Simulation summary

## Hf3Zn3N (space group Fd-3m), Y substituting for Hf, 1 in 12
r²SCAN+SOC results
remark: doubtful: the average over energy may be far from the value at the Fermi level itself, and can even change the other way
electronic density of states near the Fermi level (within about 0.4 eV): 0.540 states/eV per atom

## V$_{2}$CGe (space group R3m, no. 160), (11$\bar{2}$0)-oriented surface, film thickness 8.8 Å
vdW-DF2 results
remark: doubtful: it includes the strain energy of another functional's geometry
E$_{surf}$: 1.8 J m-2

## TaPt$_{2}$SSe$_{5}$ (space group Cm, no. 8), 2D sheet, 2 ML
HSE06+D3(BJ) results
electronic density of states near the Fermi level (within about 0.2 eV): 0.303 states/eV per atom

## CsCuF3 (space group I4/mcm), neutral F vacancy (6-fold site), 30-atom cell, from the pure elements
HSE06 results
remark: doubtful: it includes the strain energy of another functional's geometry
E$_{f}$: 2.6 eV

## Ti$_{4}$NbCo$_{5}$ (space group P4/mmm, no. 123), (101)-oriented surface, film thickness 11.4 Å
PBEsol results
remark: doubtful
net spin moment: 0.2 μB/atom

## TaNbSnO$_{6}$ (space group C2, no. 5)
HSE06 results
atomic volume: 13 Å^3/atom

## AuSn5Sb4 (space group I4/mmm), (100) surface, 6.4 Å film
HSE06 results
remark: doubtful
work function Φ: 4.5 eV

## GdS$_{2}$ (space group P2$_{1}$/c, no. 14), bismuth substituting for sulfur (BiS) (next to 5 Gd), on 1 of 16 sublattice sites
PBEsol results
lattice parameter along the a axis: 7.931 Å
lattice parameter b: 3.941 Å
unit cell dimension c: 7.849 Å
mean dopant–neighbour distance over the 5 closest atoms: 3.035 Å
volumetric strain based on volume per atom: 3.583 %

## MgTi$_{2}$Rh$_{3}$ (space group P4/mmm, no. 123)
v2-sregTM results
electronic density of states near the Fermi level (within about 0.4 eV): 0.779 states/eV per atom

## Ge$_{4}$C (space group C2/m, no. 12), (110)-oriented surface, film thickness 7.2 Å
PBEsol results
E$_{surf}$: 0.9 J m-2

## ordered GeS$_{0.375}$Se$_{0.625}$ (space group P1, no. 1), neutral germanium vacancy (VGe) (site 1 of 6), vs. pure elements, 32 atoms/cell
r2SCAN results
remark: doubtful: it includes the strain energy of another functional's geometry
E$_{f}$: 1.3 eV

## ordered In$_{0.2}$Al$_{0.4}$Ga$_{0.4}$Sb (space group Imm2, no. 44)
LDA results
atomic volume: 29 Å^3/atom